Crystal; Symmetry; Case; Theory; Remark; Result
scandium monosilicide (ScSi); #63; stoichiometric compound; RPBE + transition-state theory with r²SCAN vibrations; "the same calculation in r2SCAN missed its lab check on diffusion in compounds; a lower path may exist"; "Arrhenius activation energy of the c-axis mass-transport diffusion coefficient of Sc (not the tracer coefficient) at 300 °C 4.03 eV; log10 of the mass-transport (non-tracer) diffusion coefficient of Sc along the c axis in cm²/s at 100 °C -54.8; log10 of the mass-transport (non-tracer) diffusion coefficient of Sc along the c axis in cm²/s at 300 °C -35.8; log10 of the mass-transport (non-tracer) diffusion coefficient of Sc along the c axis in cm²/s at 400 °C -30.5"
bare (110) face of RuAl; -; Si atom (bonded to 4 C) of intact adsorbed SiMe4, adsorption density 1.00 nm⁻²; r²SCAN ΔSCF on r²SCAN+rVV10 geometries; not checked against measurements; initial-state part of the Si 2p3/2 shift (relative to Si bonded to 4 C in gaseous SiMe4, after adding the adsorbate-free surface's work function) 1.00 eV
hydroxylated anatase TiO2(001), with 4.7 terminal OH per nm²; -; "Cl atom (in Cl3Ti; bonded to Ti; one of 2 alike) of the adsorbed product of the step O-H* + TiCl4 → O-TiCl3* + HCl, coverage 0.78 per nm²"; HSE06 ΔSCF on r²SCAN+rVV10 geometries; "its lab check passed, but had no case like this; the real surface's full reconstruction is left out; the product may have lower forms"; Cl 2p3/2 core ionization energy (relative to the vacuum level of the surface with no adsorbate, calibrated using one experimental peak) 204.04 eV
dissociative (e,2e) reaction of gas-phase SiH(NH2) leading to neutral Si(NH2) and the H⁺ ion; -; -; ωB97M-V//ωB97X-D3(BJ); not checked against measurements; thermochemical threshold at 0 K 16.69 eV
gaseous W(CO)2(NO)⁻; -; singlet, anion of: dicarbonyl(nitrosyl)tungsten; PBE0-D3(BJ)//ωB97X-D3(BJ); a ground state's spin is unsure; electronic energy difference (triplet minus singlet) 0.05 eV
clean Ru(0001) surface; -; "HfI4 adsorbed on a full inhibitor layer of ethanol (bound by EtOH → C2H5O* + ½ H2; 5.7 per nm²), A = 1.57 nm², P = 10 Pa"; transition-state theory on rev-vdW-DF2//r²SCAN+rVV10; "not checked against measurements; it binds more strongly between the inhibitors; rates may be too high at low temperature; with estimated vibrations"; common logarithm of the fraction of sites occupied by the intact molecule at equilibrium at 250 °C, disregarding reactions -10.2
melt-quenched amorphous InGaZnO4 (quench rate 270 K/ps); -; "O atom (bonded to 3 In and 1 Ga; 3.61 Å from the defect) at an O vacancy (charge 0; the missing O was bonded to 1 In, 1 Ga and 2 Zn; nearest metals Ga at 1.5 Å, In at 1.9 Å, Zn at 2.2 Å, Zn at 2.5 Å and In at 3.5 Å)"; HSE06 on r²SCAN geometries; "such values missed their lab check; a learned potential made the glass"; C_Q(¹⁷O) 2.38 MHz
W(110)/P21/c-Hf0.5Zr0.5O2(001)/W(110) heterostructure in short circuit; -; 8 cation planes thick, ordered alloy, clamped to the polar phase's lattice, twofold axis a along the polar phase's long axis, bcc W strained to fit the film, abrupt single-domain model; RPBE on r²SCAN+rVV10 geometries; not checked against measurements; out-of-plane E-field magnitude inside the film 0.0 MV/cm